Computed values

Na3VS3O12 (space group No. 2)
functional: r2SCAN+U
mean Bader basin volume (Na): 9.1 Å³
mean Bader basin volume (V): 7.9 Å³
mean Bader basin volume (S): 3.4 Å³
mean Bader basin volume (O): 15.8 Å³

PtNiSb (space group No. 11)
functional: r²SCAN
mean Bader basin volume (Ni): 11.4 Å³
mean Bader basin volume (Pt): 19.4 Å³
mean Bader basin volume (Sb): 16.9 Å³

CoTa4Si (space group No. 124)
functional: r²SCAN
mean Bader basin volume (Ta): 16.0 Å³
mean Bader basin volume (Co): 14.1 Å³
mean Bader basin volume (Si): 16.8 Å³

C10H28Co2N2O18 (space group No. 2)
functional: r2SCAN+U+rVV10
mean Bader basin volume (N): 6.4 Å³
mean Bader basin volume (H): 3.2 Å³
mean Bader basin volume (Co): 9.3 Å³
mean Bader basin volume (C): 6.4 Å³
mean Bader basin volume (O): 15.9 Å³

Be3ZnRbF9 (space group No. 188)
functional: r²SCAN
mean Bader basin volume (Rb): 26.5 Å³
mean Bader basin volume (Zn): 8.4 Å³
mean Bader basin volume (Be): 1.3 Å³
mean Bader basin volume (F): 15.5 Å³

HfZr2NiRu2Al3 (space group Amm2)
functional: r²SCAN
mean Bader basin volume (Hf): 14.0 Å³
mean Bader basin volume (Zr): 13.9 Å³
mean Bader basin volume (Ni): 24.6 Å³
mean Bader basin volume (Ru): 25.7 Å³
mean Bader basin volume (Al): 10.3 Å³

C12H11Cl2N5O2 (space group No. 2)
functional: r2SCAN+rVV10
mean Bader basin volume (C): 8.8 Å³
mean Bader basin volume (H): 5.8 Å³
mean Bader basin volume (O): 15.4 Å³
mean Bader basin volume (N): 13.8 Å³
mean Bader basin volume (Cl): 28.9 Å³

CmNi2Pt3 (space group No. 191)
functional: r²SCAN
mean Bader basin volume (Cm): 19.1 Å³
mean Bader basin volume (Ni): 11.4 Å³
mean Bader basin volume (Pt): 18.8 Å³